Computed values

Calculations on calcium and tantalum co-doped o-HfO₂ (Pbcn), dopant contents 6.25% Ca and 12.5% Ta of cation sites (cell and ions relaxed to zero stress, single Hf₂₆Ta₄Ca₂O₆₄ SQS cell) with HSE06 on r2SCAN+rVV10 geometries (remark: not checked against measurements) yield an energy relative to the polar Pca21 phase of -18.1 meV per formula unit.

Calculations on non-polar orthorhombic (Pbcn) ZrO2 with S on 6.25% of the anion sites (Zr₃₂O₆₀S₄ cell at its equilibrium lattice parameters) with r2SCAN+rVV10 (remark: not checked against measurements) yield an energy relative to the polar Pca21 phase of 50.7 meV per formula unit.

With HSE06 on r2SCAN+rVV10 geometries, we obtain for t-phase ZrO₂ (space group P42/nmc) with 6.25 cation% La and 3.12 cation% Mo (cell and ions relaxed to zero stress, single Zr₂₉La₂MoO₆₄ SQS cell) (remark: the same calculation in r2SCAN+rVV10 missed its lab check) an energy relative to the polar Pca21 phase of -4.5 meV per formula unit.

With DFT-r2SCAN, we obtain for antipolar Pbca ZrO₂ co-doped with 3.12% Al on the cation sublattice and 1.56% H on the anion sublattice (cell and ions relaxed to zero stress, single Zr₃₁AlO₆₃H SQS cell) (remark: not checked against measurements) an energy relative to the polar Pca21 phase of -0.7 meV per formula unit.

With HSE06 on r2SCAN+rVV10 geometries, we obtain for monoclinic (P21/c) HfO2 with Mg on 6.25% of the cation sites and W on 6.25% of the cation sites (stress-free, one quasi-random Hf28Mg2W2O64 cell) (remark: not checked against measurements) an energy relative to the polar Pca21 phase of -62.5 meV per formula unit.

Calculations on t-phase ZrO₂ (space group P42/nmc) with 3.12 cation% La and 3.12 cation% V (cell and ions relaxed to zero stress, single Zr₃₀LaVO₆₄ SQS cell) with DFT-PBEsol (remark: the same calculation in r2SCAN+rVV10 missed its lab check) yield an energy relative to the polar Pca21 phase of -7.6 meV per formula unit.

Calculations on antipolar orthorhombic (Pbca) Hf0.5Zr0.5O2 with La on 3.12% of the cation sites, Gd on 3.12% of the cation sites and compensating vacancies on 1.56% of the O sites (stress-free, one quasi-random Hf15Zr15LaGdO63 cell) with DFT-PBEsol (remark: not checked against measurements) yield an energy relative to the polar Pca21 phase of -11.8 meV per formula unit.

Calculations on antipolar Pbca Hf₀.₅Zr₀.₅O₂ co-doped with 12.5% Ta on the cation sublattice and 6.25% N on the anion sublattice (cell and ions relaxed to zero stress, single Hf₁₄Zr₁₄Ta₄O₆₀N₄ SQS cell) with DFT (LDA) (remark: not checked against measurements) yield an energy relative to the polar Pca21 phase of -9.0 meV per formula unit.

With DFT-PBEsol, we obtain for HfO₂ in the tetragonal P42/nmc structure with Tm replacing 12.5% of the cations, charge-balanced by vacancies on 3.12% of the O sites (cell and ions relaxed to zero stress, single Hf₂₈Tm₄O₆₂ SQS cell) (remark: the same calculation in r2SCAN+rVV10 missed its lab check; the tetragonal cell is distorted, and is tetragonal only on average) an energy relative to the polar Pca21 phase of -10.1 meV per formula unit.

With DFT-PBEsol, we obtain for ZrO₂:Ca,W (6.25 and 6.25 cat%, respectively) in the monoclinic P21/c phase (cell and ions relaxed to zero stress, single Zr₂₈Ca₂W₂O₆₄ SQS cell) (remark: not checked against measurements) an energy relative to the polar Pca21 phase of -41.9 meV per formula unit.

With HSE06 on r2SCAN+rVV10 geometries, we obtain for aluminum and tungsten co-doped o-HfO₂ (Pbcn), dopant contents 6.25% Al and 3.12% W of cation sites (cell and ions relaxed to zero stress, single Hf₂₉Al₂WO₆₄ SQS cell) (remark: not checked against measurements) an energy relative to the polar Pca21 phase of -34.4 meV per formula unit.

Calculations on antipolar orthorhombic (Pbca) Hf0.5Zr0.5O2 with La on 3.12% of the cation sites and F on 1.56% of the anion sites (stress-free, one quasi-random Zr16Hf15LaO63F cell) with HSE06 on r2SCAN+rVV10 geometries (remark: not checked against measurements) yield an energy relative to the polar Pca21 phase of -9.7 meV per formula unit.